DFT results

Formula; Symmetry; Theory; Calculated gap between filled and empty levels [eV]
Sb4Te3; R-3m, rhombohedral; HISS; 0.132